Calculated properties

We ran r2SCAN+rVV10 on HgWI6 [P-1, no. 2] and found that its computed VBM–CBM gap is 1.17 eV.